Compound, Space group, Method, Result
Au₃NbSe₃Te, R3m, HISS, calculated smallest direct gap 2.317 eV
Sc₃Os₃Ge₂Si, P6̄2m, r2SCAN, resistivity at 300 K 102 μΩ cm
Ta₂VCo, Immm, optB86b-vdW, density of states within about 0.4 eV of the Fermi level 1.012 states/eV per atom; spin polarisation near the Fermi level 9.89 %; largest spin moment on one atom 0.513 μB
CsPdO₆Cl, P312, PBEsol, calculated smallest direct gap 1.621 eV